Simulation summary

Compound; Space group; Functional; Result
NiPd8Ga2; C2/m; r2SCAN; "4p orbital population per Ga atom (occupied states) 2.0; Ga 4p-band center vs. EF (occupied states) -3.99 eV"
Y-Ir-Au-Ga compound Y₂IrAu₃Ga₄; P-4m2; r2SCAN; "4d orbital population per Y atom (occupied states) 2.0; Y 4d-band center vs. EF (occupied states) -2.66 eV; 5d orbital population per Ir atom (occupied states) 8.1; Ir 5d-band center vs. EF (occupied states) -2.79 eV; 5d orbital population per Au atom (occupied states) 9.5; Au 5d-band center vs. EF (occupied states) -5.63 eV"
EuNpN₃ (europium neptunium nitride); Imma; r2SCAN; "5d orbital population per Eu atom (occupied states) 1.2; Eu 5d-band center vs. EF (occupied states) -2.56 eV; 4f orbital population per Eu atom (occupied states) 6.5; Eu 4f-band center vs. EF (occupied states) -0.56 eV; 6d orbital population per Np atom (occupied states) 1.9; Np 6d-band center vs. EF (occupied states) -3.38 eV"
Ca₂Ni₃RhSb₄ (calcium nickel rhodium antimonide); P-4m2; r2SCAN; "5p orbital population per Sb atom (occupied states) 3.8; Sb 5p-band center vs. EF (occupied states) -3.77 eV"
CaYFe₂O₆ (calcium yttrium iron oxide); Pmn2₁; r²SCAN+U; "4d orbital population per Y atom (occupied states) 1.2; occupied Y 4d band center relative to the valence band maximum -3.26 eV; 3d orbital population per Fe atom (occupied states) 5.6; occupied Fe 3d band center relative to the valence band maximum -5.78 eV; 2p orbital population per O atom (occupied states) 5.1; occupied O 2p band center relative to the valence band maximum -2.73 eV"
CuRb₂Cl₃F; Amm2; r²SCAN+U+rVV10; "4p orbital population per Rb atom (occupied states) 6.0; occupied Rb 4p band center relative to the valence band maximum -8.83 eV; 3d orbital population per Cu atom (occupied states) 9.3; occupied Cu 3d band center relative to the valence band maximum -3.46 eV; 3p orbital population per Cl atom (occupied states) 5.6; occupied Cl 3p band center relative to the valence band maximum -1.54 eV"
V-W-Sn compound V₁₂WSn₃; Pmmm; r2SCAN; "5p orbital population per Sn atom (occupied states) 3.2; Sn 5p-band center vs. EF (occupied states) -3.41 eV"
Ti₈AlC₄ (titanium aluminum carbide); I4/m; r2SCAN; "3d orbital population per Ti atom (occupied states) 2.8; Ti 3d-band center vs. EF (occupied states) -2.05 eV; 3p orbital population per Al atom (occupied states) 2.7; Al 3p-band center vs. EF (occupied states) -2.15 eV; 2p orbital population per C atom (occupied states) 3.4; C 2p-band center vs. EF (occupied states) -3.48 eV"
InF₂ (indium fluoride); C2/m; r2SCAN; "5s orbital population per In atom (occupied states) 0.8; occupied In 5s band center relative to the valence band maximum -3.77 eV; 5p orbital population per In atom (occupied states) 0.8; occupied In 5p band center relative to the valence band maximum -3.33 eV; 2p orbital population per F atom (occupied states) 5.5; occupied F 2p band center relative to the valence band maximum -3.91 eV"
K₂Mn₃V₂O₁₁C; P6₃/m; r²SCAN+U; "2p orbital population per C atom (occupied states) 1.4; occupied C 2p band center relative to the valence band maximum -6.84 eV; 2p orbital population per O atom (occupied states) 4.9; occupied O 2p band center relative to the valence band maximum -3.62 eV"
BeHI; Cmc2₁; r²SCAN+rVV10; "1s orbital population per H atom (occupied states) 1.1; occupied H 1s band center relative to the valence band maximum -4.24 eV; 5p orbital population per I atom (occupied states) 5.1; occupied I 5p band center relative to the valence band maximum -1.58 eV"
SnP2S6; R3; r²SCAN+rVV10; "5s orbital population per Sn atom (occupied states) 1.2; occupied Sn 5s band center relative to the valence band maximum -7.86 eV; 5p orbital population per Sn atom (occupied states) 2.0; 3p orbital population per P atom (occupied states) 2.9; 3p orbital population per S atom (occupied states) 4.5; occupied S 3p band center relative to the valence band maximum -2.42 eV"